Computed values

Compound, System, Method, Remark, Energy relative to the polar Pca21 film [meV per formula unit]
"HfO2, o-phase, Pbca, antipolar", "epitaxially strained to the (101) plane of the polar phase at 0% biaxial strain, in its own lowest-energy orientation", LDA, not checked against measurements, -17.5